Calculations on a (010)-oriented surface of monoclinic silver cadmium gallium selenide (AgCd2GaSe4) (space group Cm) (thickness t = 8.4 Å) with DFT-r2SCAN yield a surface energy of 0.26 J/m².

Calculations on a (010)-oriented surface of orthorhombic CdZn2STe2 (space group Imm2) (thickness t = 12.8 Å) with r²SCAN+SOC (remark: doubtful: it includes the strain energy of another functional's geometry) yield a surface energy of 0.35 J/m².

With DFT-r2SCAN, we obtain for a (100)-oriented surface of tetragonal titanium manganese antimonide (TiMnSb) (space group P4/nmm) (thickness t = 6.1 Å) (remark: doubtful: it includes the strain energy of another functional's geometry) a surface energy of 1.23 J/m².

Calculations on a (010)-oriented surface of monoclinic Ba2PtPd intermetallic (space group P21/m) (thickness t = 4.6 Å) with PET-OMat-S (machine-learned potential) yield a surface energy of 0.39 J/m².

With DFT-r2SCAN, we obtain for a (10-10)-oriented surface of hexagonal zirconium iridium phosphide (ZrIrP) (space group P-62m) (thickness t = 16.6 Å) a surface energy of 2.10 J/m².

Calculations on a (110)-oriented surface of cubic rubidium silver nickel fluoride (Rb2AgNiF6) (space group Fm-3m) (thickness t = 8.9 Å) with DFT-PBEsol yield a surface energy of 0.43 J/m².

Calculations on a (110)-oriented surface of cubic MgLaAgIn intermetallic (space group F-43m) (thickness t = 10.3 Å) with HSE03+SOC (remark: doubtful: it includes the strain energy of another functional's geometry) yield a surface energy of 0.84 J/m².

With WC, we obtain for a (001)-oriented surface of orthorhombic BaAuGa2 intermetallic (space group Cmcm) (thickness t = 7.2 Å) (remark: doubtful: it includes the strain energy of another functional's geometry) a surface energy of 0.79 J/m².

Calculations on a (010)-oriented surface of orthorhombic TbSeO3Cl (space group Pnma) (thickness t = 3.5 Å) with HISS (remark: doubtful: it includes the strain energy of another functional's geometry) yield a surface energy of 0.47 J/m².

With r²SCAN+SOC, we obtain for the (001) surface of ScW (space group P4/nmm) (7.5 Å film) a surface energy of 0.81 J/m².

With MACE-MPA-0 (machine-learned potential), we obtain for a (010)-oriented surface of orthorhombic zirconium titanium nitride (ZrTi3N2) (space group Amm2) (thickness t = 6.9 Å) a surface energy of 2.03 J/m².

Calculations on a (100)-oriented surface of tetragonal PtZn3 intermetallic (space group I4/mmm) (thickness t = 9.5 Å) with optPBE-vdW (remark: doubtful: it includes the strain energy of another functional's geometry) yield a surface energy of 1.13 J/m².

Calculations on a (100)-oriented surface of orthorhombic TaWMo intermetallic (space group Fmm2) (thickness t = 7.9 Å) with rev-vdW-DF2 (remark: doubtful: it includes the strain energy of another functional's geometry) yield a surface energy of 3.79 J/m².

With PET-OMat-S (machine-learned potential), we obtain for a (11-20)-oriented surface of hexagonal Ti4SnC2Se (space group P-6m2) (thickness t = 8.0 Å) a surface energy of 1.87 J/m².

Calculations on a (001)-oriented surface of orthorhombic nickel titanium oxide (NiTi2O5) (space group Cmcm) (thickness t = 4.9 Å) with r²SCAN+rVV10 (remark: doubtful: it includes the strain energy of another functional's geometry) yield a surface energy of 1.69 J/m².

Calculations on the (11-20) surface of Ca2AsI (space group R-3m) (10.8 Å film) with rev-vdW-DF2 (remark: doubtful: it includes the strain energy of another functional's geometry) yield a surface energy of 0.80 J/m².

Calculations on a (100)-oriented surface of tetragonal lanthanum gold nitride (LaAuN) (space group P4/nmm) (thickness t = 5.5 Å) with DFT-r2SCAN yield a surface energy of 1.45 J/m².

Calculations on the (001) surface of KMnO4 (space group Pnma) (7.4 Å film) with PET-MAD-S 1.6 (machine-learned potential) yield a surface energy of 0.17 J/m².

With OFR2, we obtain for a (0001)-oriented surface of trigonal RhCu2 intermetallic (space group P-3m1) (thickness t = 12.5 Å) (remark: doubtful: it includes the strain energy of another functional's geometry) a surface energy of 1.83 J/m².

Calculations on a (100)-oriented surface of tetragonal AgSO4 (space group I-4) (thickness t = 11.7 Å) with MACE-MPA-0 (machine-learned potential) yield a surface energy of 0.03 J/m².

Calculations on a (101)-oriented surface of tetragonal Pd5Ni intermetallic (space group P4/mmm) (thickness t = 5.3 Å) with DFT-r2SCAN yield a surface energy of 1.85 J/m².

Calculations on a (11-20)-oriented surface of rhombohedral CoPt2Cu intermetallic (space group R-3m) (thickness t = 13.4 Å) with DFT (LDA) (remark: doubtful: it includes the strain energy of another functional's geometry) yield a surface energy of 2.69 J/m².

With DFT-PBEsol, we obtain for a (110)-oriented surface of orthorhombic Co4PtNi intermetallic (space group Pmm2) (thickness t = 6.2 Å) a surface energy of 2.24 J/m².

With PET-MAD-S 1.6 (machine-learned potential), we obtain for the (100) surface of Y2Zn2Al (space group P4/mbm) (6.9 Å film) a surface energy of 1.28 J/m².